Calculated properties

Crystal, System, Theory, d_min(N_ads-Zr_surf) [Å], d_min(Hf_ads-O_surf) [Å], Maximum adsorption-induced Hf–N bond length change [Å], Maximum adsorption-induced C–N bond length change [Å], Maximum adsorption-induced C–H bond length change [Å]
Hf(NMe2)4 adsorbed on bare monoclinic ZrO2(-111), "coverage 0.75 × 10¹⁴ cm⁻², molecular state", r²SCAN+rVV10, 2.31, 2.17, 0.247, 0.025, 0.013